Computed values

| Compound | Symmetry | Case | Theory | Result |
|---|---|---|---|---|
| ditungsten boride | I4/mcm | gallium-for-boron substitution, site fraction 1/8 | HISS | density of states within about 0.4 eV of the Fermi energy 0.379 states/eV per atom |
| HfRu2Ge | Fm-3m | Pb substituting for Ge, 1 in 8 | GGA-PBEsol | density of states within about 0.4 eV of the Fermi energy 0.194 states/eV per atom |
| manganese aluminum | Pm-3m | platinum-for-manganese substitution, doped with 25% platinum | LDA (VWN) | density of states within about 0.4 eV of the Fermi energy 0.930 states/eV per atom; near-EF spin polarization -49.25 %; M_tot per cell 4.96 Bohr magnetons; highest spin moment of any atom 1.755 Bohr magnetons |
| Hf2NbSb | P4/mmm | - | LDA | density of states within about 0.4 eV of the Fermi energy 0.701 states/eV per atom |
| MgIn4Ga4 | I4/mmm | neutral hydrogen interstitial defect, supercell of 27 atoms | r²SCAN | density of states within about 0.4 eV of the Fermi energy 0.375 states/eV per atom |
| Ti6O7 | C2/m | selenium-for-oxygen substitution (site 3 of 4), site fraction 1/14 | SCAN+rVV10 | density of states within about 0.4 eV of the Fermi energy 0.409 states/eV per atom |
| NbCo5 | F-43m | tantalum-for-niobium substitution, site fraction 1/4 | GGA-PBEsol | density of states within about 0.4 eV of the Fermi energy 1.410 states/eV per atom; near-EF spin polarization -58.76 %; M_tot per cell 21.13 Bohr magnetons; highest spin moment of any atom 1.557 Bohr magnetons |
| V5P3 | P63/mcm | neutral antisite phosphorus on the vanadium sublattice (8-fold site), supercell of 32 atoms | HSE06 | density of states within about 0.4 eV of the Fermi energy 0.550 states/eV per atom |